Simulation summary

Within harmonic transition-state theory on r²SCAN+rVV10//rev-vdW-DF2, the reaction hfac* + O* → CF3C(O)CC(CF3)O* + OH* on Ir(111) (hfac: hexafluoroacetylacetonate) (remark: the same calculation in rev-vdW-DF2 missed its lab check on barriers) is found to have a log10 of the forward rate constant in s⁻¹ at 200 °C, per site at unit coverages of 0.1, a log10 of the forward rate constant in s⁻¹ at 300 °C, per site at unit coverages of 2.5, a log10 of the forward rate constant in s⁻¹ at 400 °C, per site at unit coverages of 4.2 and a log10(k_rev/s⁻¹) at 300 °C, per site at unit coverages of 3.7.
the reaction CH3C(O)CHC(CH2)O* → CH2C(O)CHC(CH2)O* + H* on Ru(10-11) was studied in harmonic transition-state theory on rev-vdW-DF2 (remark: this method missed its lab check on barriers), where its log10 kf(200 °C) in s⁻¹ equals 11.1, its log10 kf(300 °C) in s⁻¹ equals 11.4, its log10 kf(400 °C) in s⁻¹ equals 11.6 and its log10(k_rev/s⁻¹) at 300 °C, per site at unit coverages equals 6.5.
Within harmonic transition-state theory on rev-vdW-DF2, the reaction Al(CH3CH(CH3)O)(N(CH3)2)* → Al(CH3CH(CH3)O)* + N(CH3)2* on Al-terminated Al3Ti(110) (remark: this method missed its lab check on barriers) is found to have a log10 kf(200 °C) in s⁻¹ of 2.4, a log10 kf(300 °C) in s⁻¹ of 4.5, a log10 kf(400 °C) in s⁻¹ of 5.9 and a log10(k_rev/s⁻¹) at 300 °C, per site at unit coverages of 8.6.
Within harmonic transition-state theory on r²SCAN+rVV10//rev-vdW-DF2, the reaction Al(C2H5)* → Al* + C2H5* on Al-terminated RuAl(100) (remark: the same calculation in rev-vdW-DF2 missed its lab check on barriers) is found to have a log10 kf(200 °C) in s⁻¹ of 8.5, a log10 kf(300 °C) in s⁻¹ of 9.2, a log10 kf(400 °C) in s⁻¹ of 9.6 and a log10(k_rev/s⁻¹) at 300 °C, per site at unit coverages of 8.7.
Br atom transfer from adsorbed Al(C2H5)2Br to the Al-terminated Al3Ta(110) surface, leaving Al(C2H5)2* was studied in harmonic transition-state theory on r²SCAN+rVV10//rev-vdW-DF2 (remark: the same calculation in rev-vdW-DF2 missed its lab check on barriers), where its log10 kf(200 °C) in s⁻¹ equals 7.9, its log10 kf(300 °C) in s⁻¹ equals 8.7, its log10 kf(400 °C) in s⁻¹ equals 9.3, its log10(k_rev/s⁻¹) at 300 °C, per site at unit coverages equals 11.9 and its log10 γ at 300 °C, γ = reaction probability per gas-surface collision equals 0.0.
Within harmonic transition-state theory on r²SCAN+rVV10//rev-vdW-DF2, the reaction AlHCl2(a) → AlHCl(a) + Cl(a) on Al-terminated γ-TiAl(110) (remark: the same calculation in rev-vdW-DF2 missed its lab check on barriers; the slab's lower magnetic state isn't used) is found to have a log10 kf(200 °C) in s⁻¹ of 8.3, a log10 kf(300 °C) in s⁻¹ of 9.1, a log10 kf(400 °C) in s⁻¹ of 9.7, a log10(k_rev/s⁻¹) at 300 °C, per site at unit coverages of 11.6 and a log10 γ at 300 °C, γ = reaction probability per gas-surface collision of 0.0.
the elementary step HCOO* + * → HCO* + O* on Mo(110) was studied in harmonic transition-state theory on RPBE//rev-vdW-DF2, where its log10 kf(200 °C) in s⁻¹ equals 11.4, its log10 kf(300 °C) in s⁻¹ equals 11.7, its log10 kf(400 °C) in s⁻¹ equals 12.0 and its log10(k_rev/s⁻¹) at 300 °C, per site at unit coverages equals -1.5.
the reaction Rh(acac)(cod)* + H* → Rh(cod)* + Hacac* on Rh(111) precovered with 10.2 H per nm² (1.57 nm² cell, Hacac: acetylacetone (enol), acac: acetylacetonate, cod: 1,5-cyclooctadiene) was studied in harmonic transition-state theory on rev-vdW-DF2 (remark: this method missed its lab check on clean surfaces' barriers; the barrier may be too low, as DFT didn't follow the whole path; DFT didn't follow the whole path; may be too fast, as any rise to the separated fragments isn't counted), where its log10 of the forward rate constant in s⁻¹ at 200 °C, per site at unit coverages equals 1.5, its log10 of the forward rate constant in s⁻¹ at 300 °C, per site at unit coverages equals 3.8 and its log10 of the forward rate constant in s⁻¹ at 400 °C, per site at unit coverages equals 5.4.
the surface step AlH2(N(CH3)3)* → AlH(N(CH3)3)* + H* on the W(110) surface was studied in harmonic transition-state theory on rev-vdW-DF2 (remark: this method missed its lab check on barriers), where its log10 kf(200 °C) in s⁻¹ equals 12.5, its log10 kf(300 °C) in s⁻¹ equals 12.7, its log10 kf(400 °C) in s⁻¹ equals 12.8 and its log10(k_rev/s⁻¹) at 300 °C, per site at unit coverages equals 10.8.
Within harmonic transition-state theory on RPBE//rev-vdW-DF2, TiBr4_ads → TiBr3_ads + Br_ads on silicon-terminated TiSi2(111) with the C54 structure (remark: the reactant is unbound in this method, so this means little) is found to have a log10 kf(200 °C) in s⁻¹ of 10.9, a log10 kf(300 °C) in s⁻¹ of 11.2 and a log10 kf(400 °C) in s⁻¹ of 11.4.
Within harmonic transition-state theory on RPBE//rev-vdW-DF2, the reaction CH3CH2CH3* → CH3CH2CH2* + H* on Hf/N-terminated HfN(100) (remark: the program warned about an electronic state; the reactant is unbound in this method, so this means little) is found to have a log10 kf(200 °C) in s⁻¹ of -1.7, a log10 kf(300 °C) in s⁻¹ of 0.7 and a log10 kf(400 °C) in s⁻¹ of 2.4.
the elementary step IrCl* → Ir* + Cl* on the Si-terminated (011) facet of IrSi (indexed in the cell with b < a < c) was studied in harmonic transition-state theory on r²SCAN+rVV10//rev-vdW-DF2 (remark: the same calculation in rev-vdW-DF2 missed its lab check on barriers), where its log10 kf(200 °C) in s⁻¹ equals 8.3, its log10 kf(300 °C) in s⁻¹ equals 9.0, its log10 kf(400 °C) in s⁻¹ equals 9.5 and its log10(k_rev/s⁻¹) at 300 °C, per site at unit coverages equals 9.7.
acac* + H2O* → Hacac* + OH* on Pt(111) (Hacac: acetylacetone (enol), acac: acetylacetonate) was studied in harmonic transition-state theory on r²SCAN+rVV10//rev-vdW-DF2 (remark: the same calculation in rev-vdW-DF2 missed its lab check on barriers), where its log10 of the forward rate constant in s⁻¹ at 200 °C, per site at unit coverages equals 8.2, its log10 of the forward rate constant in s⁻¹ at 300 °C, per site at unit coverages equals 8.7 and its log10 of the forward rate constant in s⁻¹ at 400 °C, per site at unit coverages equals 9.1.
Within harmonic transition-state theory on optB88-vdW//rev-vdW-DF2, F atom transfer from adsorbed SiF2 to the Si-terminated Mo5Si3(110) surface, leaving SiF* (remark: the same calculation in rev-vdW-DF2 missed its lab check on barriers) is found to have a log10 kf(200 °C) in s⁻¹ of 2.2, a log10 kf(300 °C) in s⁻¹ of 3.9, a log10 kf(400 °C) in s⁻¹ of 5.2, a log10(k_rev/s⁻¹) at 300 °C, per site at unit coverages of 8.5 and a log10 γ at 300 °C, γ = reaction probability per gas-surface collision of 0.0.
Within harmonic transition-state theory on r²SCAN+rVV10//rev-vdW-DF2, the reaction AlH2(N(CH3)2)* → AlH(N(CH3)2)* + H* on Al-terminated θ-CuAl2(001) (remark: the same calculation in rev-vdW-DF2 missed its lab check on barriers) is found to have a log10 kf(200 °C) in s⁻¹ of 5.0, a log10 kf(300 °C) in s⁻¹ of 6.4, a log10 kf(400 °C) in s⁻¹ of 7.4, a log10(k_rev/s⁻¹) at 300 °C, per site at unit coverages of 9.1 and a log10 γ at 300 °C, γ = reaction probability per gas-surface collision of 0.0.
the reaction Ni(EtCp)* → Ni* + (EtCp)* on Ni-terminated δ-Ni2Si(100) (axes b < a < c) was studied in harmonic transition-state theory on rev-vdW-DF2 (remark: this method missed its lab check on barriers), where its log10 kf(200 °C) in s⁻¹ equals 5.2, its log10 kf(300 °C) in s⁻¹ equals 6.6, its log10 kf(400 °C) in s⁻¹ equals 7.6 and its log10(k_rev/s⁻¹) at 300 °C, per site at unit coverages equals 9.8.
Within harmonic transition-state theory on optB88-vdW//rev-vdW-DF2, H loss from SiH3N(C(CH3)(NCH3))(CH3)* to give SiH2N(C(CH3)(NCH3))(CH3)* + H* on the Co/Si-terminated (100) facet of CoSi (remark: the same calculation in rev-vdW-DF2 missed its lab check on barriers; it probably has a faster way to split) is found to have a log10 kf(200 °C) in s⁻¹ of 12.8, a log10 kf(300 °C) in s⁻¹ of 12.9, a log10 kf(400 °C) in s⁻¹ of 13.0, a log10(k_rev/s⁻¹) at 300 °C, per site at unit coverages of 10.9 and a log10 γ at 300 °C, γ = reaction probability per gas-surface collision of 0.0.
the elementary step OCHCHCO* + * → OCCHCO* + H* on Co(0001) was studied in harmonic transition-state theory on r²SCAN+rVV10//rev-vdW-DF2 (remark: the same calculation in rev-vdW-DF2 missed its lab check on barriers), where its log10 kf(200 °C) in s⁻¹ equals 9.2, its log10 kf(300 °C) in s⁻¹ equals 9.9, its log10 kf(400 °C) in s⁻¹ equals 10.4, its log10(k_rev/s⁻¹) at 300 °C, per site at unit coverages equals 8.4 and its log10 γ at 300 °C, γ = reaction probability per gas-surface collision equals 0.0.
the surface reaction CoH(PF2)(PF3)2_ads → Co(PF2)(PF3)2_ads + H_ads on CoAl(110), Al/Co termination was studied in harmonic transition-state theory on rev-vdW-DF2 (remark: this method missed its lab check on barriers; the program warned about an electronic state), where its log10 kf(200 °C) in s⁻¹ equals 12.4, its log10 kf(300 °C) in s⁻¹ equals 12.6, its log10 kf(400 °C) in s⁻¹ equals 12.7 and its log10(k_rev/s⁻¹) at 300 °C, per site at unit coverages equals 10.3.
Within harmonic transition-state theory on optB88-vdW//rev-vdW-DF2, the reaction HCO* → CO* + H* on N/Ti-terminated TiN(100) (remark: the same calculation in rev-vdW-DF2 missed its lab check on barriers) is found to have a log10 kf(200 °C) in s⁻¹ of 10.3, a log10 kf(300 °C) in s⁻¹ of 11.0, a log10 kf(400 °C) in s⁻¹ of 11.6 and a log10(k_rev/s⁻¹) at 300 °C, per site at unit coverages of 10.0.
Within harmonic transition-state theory on RPBE//rev-vdW-DF2, SiCl2I(ads) → SiCl2(ads) + I(ads) on tetragonal MoSi2(110) (Mo/Si termination) is found to have a log10 kf(200 °C) in s⁻¹ of 13.0, a log10 kf(300 °C) in s⁻¹ of 13.1, a log10 kf(400 °C) in s⁻¹ of 13.1 and a log10(k_rev/s⁻¹) at 300 °C, per site at unit coverages of 11.6.
the surface reaction AlI2_ads → AlI_ads + I_ads on Al3Sc(111), Al/Sc termination was studied in harmonic transition-state theory on RPBE//rev-vdW-DF2, where its log10 kf(200 °C) in s⁻¹ equals 13.0, its log10 kf(300 °C) in s⁻¹ equals 13.0, its log10 kf(400 °C) in s⁻¹ equals 12.9 and its log10(k_rev/s⁻¹) at 300 °C, per site at unit coverages equals 9.8.
Within harmonic transition-state theory on optB88-vdW//rev-vdW-DF2, the elementary step MoO(NH)Cl4* → MoO(NH)Cl3* + Cl* on β-Mo2N(001) (Mo/N termination) (remark: the same calculation in rev-vdW-DF2 missed its lab check on barriers) is found to have a log10 kf(200 °C) in s⁻¹ of 12.4, a log10 kf(300 °C) in s⁻¹ of 12.4, a log10 kf(400 °C) in s⁻¹ of 12.5 and a log10(k_rev/s⁻¹) at 300 °C, per site at unit coverages of -9.4.
SiBr2N(CH3)2(ads) → N(CH3)2(ads) + SiBr2(ads) on Mo3Si(110) with Si termination was studied in harmonic transition-state theory on optB88-vdW//rev-vdW-DF2 (remark: the same calculation in rev-vdW-DF2 missed its lab check on barriers), where its log10 kf(200 °C) in s⁻¹ equals 7.5, its log10 kf(300 °C) in s⁻¹ equals 8.6, its log10 kf(400 °C) in s⁻¹ equals 9.3 and its log10(k_rev/s⁻¹) at 300 °C, per site at unit coverages equals 10.4.